r²SCAN molecular dynamics gives the recoil ejection of O from the surface of bare amorphous HfO2 (kick along the outward normal to the O atom, which has 4 O-Hf bonds to the surface and lies 2.20 Å below the highest atom, 1.19 nm² cell at 0 K) (remark: not checked against measurements; a learned potential made the glass) an outward kinetic energy of escaped oxygen (estimated, 11.48 eV recoil) of 0.61 eV and an outward kinetic energy of escaped oxygen (estimated, 13.51 eV recoil) of 2.80 eV.